compound	symmetry	system	method	remark	result
BiO2	#15	oxygen vacancy, at (0.09, 0.08, 0.98), Wyckoff 8f	DD-RSH-CAM	further charges may be stable	transition level above valence band (+2/0) 1.81 eV; transition level below conduction band (+2/0) 1.10 eV; transition level above valence band (0/-2) 2.50 eV; transition level below conduction band (0/-2) 0.42 eV
HgS0.619Te0.381	#154	random substitutional alloy	r2SCAN+rVV10	-	volume 27 Å³/atom